DFT results

cubic AgBa2TaO6 (Fm-3m) by DFT (PBE) => formation energy -2.20 eV per atom
rhombohedral CaHf3S6F2 (R-3m) by r2SCAN+rVV10 => volume 20.5 Å³ per atom